| formula | space group | theory | V/N [Å^3/atom] |
|---|---|---|---|
| Sc₂O₂Se | No. 71 | PBEsol | 16 |